Computed values

C15 TaV2 (Fd-3m), Zn on the vanadium site, 1 in 16; WC; D(E) averaged from about 0.4 eV below to about 0.4 eV above EF 0.982 states/eV per atom